First-principles data

Crystal  Case  Functional  Remark  Shortest nonbonded Ge···H distance between adsorbate Ge and surface H [angstrom]  Largest Ge-H bond length change, adsorbed minus free molecule [angstrom]
GeH4/α-cristobalite SiO2(101), surface groups: 2.4 OSiMe3 nm⁻² + 2.4 OH nm⁻²  not dissociated, surface concentration 0.61E14 cm-2  r²SCAN+rVV10  one of several forms of this termination  2.99  0.006